DFT results

According to r2SCAN, Ca<sub>4</sub>O<sub>9</sub>Ta<sub>2</sub> (P6<sub>3</sub>/m) has a distance to the next valence band of 0.00 eV.

At the r2SCAN+rVV10 level, Rb3Dy2TmS6 (C2/m) shows a distance to the next valence band of 0.00 eV.

According to r2SCAN, Bi<sub>3</sub>Cl<sub>2</sub>NaO<sub>4</sub> (Amm2) has a distance to the next valence band of 0.18 eV.

At the r2SCAN+rVV10 level, C<sub>12</sub>H<sub>23</sub>PSe (P-1) shows a distance to the next valence band of 0.00 eV.

According to r2SCAN+rVV10, CsI<sub>6</sub>Ta (C2/c) has a distance to the next valence band of 0.00 eV.

At the r2SCAN+rVV10 level, 1T-zirconium(IV) selenide (P-3m1) shows a distance to the next valence band of 0.00 eV.

According to r2SCAN+rVV10, C5H4N4O (C2/c) has a distance to the next valence band of 0.00 eV.

According to r2SCAN+rVV10, C7H12Cl2O (P-1) has a distance to the next valence band of 0.01 eV.

According to r2SCAN+rVV10, BaCu<sub>2</sub>Se<sub>4</sub>Zr (I222) has a distance to the next valence band of 1.12 eV.

According to r2SCAN+rVV10, C<sub>12</sub>H<sub>11</sub>N<sub>3</sub>O<sub>7</sub> (P-1) has a distance to the next valence band of 0.05 eV.

At the r2SCAN+rVV10 level, K8Bi2Te (Immm) shows a distance to the next valence band of 0.02 eV.

According to r2SCAN+rVV10, chalcopyrite MgSb<sub>2</sub>Sn has a distance to the next valence band of 0.01 eV.

At the r2SCAN level, ErYCu₂O₂S₂ (P4mm) shows a distance to the next valence band of 0.00 eV.

According to r2SCAN, LaLiNiSn (F-43m) has a distance to the next valence band of 0.02 eV.

According to r2SCAN, AgLiSe (Pmn2<sub>1</sub>) has a distance to the next valence band of 0.95 eV.

At the r2SCAN+rVV10 level, Na₂LaInCl₆ (R3) shows a distance to the next valence band of 1.59 eV.

According to r2SCAN, H<sub>6</sub>Mg<sub>2</sub>Ru (Fm-3m) has a distance to the next valence band of 0.00 eV.

According to r2SCAN, HfO<sub>6</sub>PtSr<sub>2</sub> (P2<sub>1</sub>/c) has a distance to the next valence band of 0.00 eV.

According to r2SCAN+rVV10, C<sub>28</sub>H<sub>28</sub>Br<sub>2</sub>N<sub>4</sub>O<sub>10</sub>Zn (P-1) has a distance to the next valence band of 0.35 eV.

According to r2SCAN, Ba(NO<sub>2</sub>)<sub>2</sub>·H<sub>2</sub>O (P6<sub>5</sub>) has a distance to the next valence band of 0.00 eV.

According to r2SCAN+rVV10, MoH<sub>5</sub>C<sub>9</sub>O<sub>3</sub>F<sub>3</sub> (P1) has a distance to the next valence band of 0.17 eV.

According to r2SCAN+rVV10, Ca<sub>2</sub>Cl<sub>5</sub>Rb (Immm) has a distance to the next valence band of 0.13 eV.

According to r2SCAN+rVV10, Cs3NdAc2Se6 (C2/m) has a distance to the next valence band of 0.00 eV.

At the r2SCAN+rVV10 level, Br<sub>2</sub>I<sub>4</sub>Pb<sub>3</sub> (R-3m) shows a distance to the next valence band of 0.25 eV.

According to r2SCAN+rVV10, At<sub>3</sub>CsRb<sub>2</sub> (P-3m1) has a distance to the next valence band of 0.00 eV.

According to r2SCAN+rVV10, Br<sub>2</sub>Cl<sub>3</sub>Cs<sub>5</sub> (C2/m) has a distance to the next valence band of 0.00 eV.

At the r2SCAN+rVV10 level, C14H9CuN6S (P-1) shows a distance to the next valence band of 0.30 eV.

According to r2SCAN+rVV10, BaIn<sub>2</sub>Se<sub>4</sub> (I422) has a distance to the next valence band of 0.00 eV.

At the r2SCAN level, F<sub>2</sub>OPb<sub>2</sub> (P4<sub>2</sub>/nmc) shows a distance to the next valence band of 0.00 eV.

According to r2SCAN, WTeO6 (Fm-3m) has a distance to the next valence band of 0.00 eV.

At the r2SCAN+rVV10 level, Br<sub>4</sub>I<sub>2</sub>K<sub>2</sub>Pt (I4/mmm) shows a distance to the next valence band of 0.00 eV.

At the r2SCAN level, Hg<sub>2</sub>Mo<sub>2</sub>O<sub>7</sub> (P-1) shows a distance to the next valence band of 0.06 eV.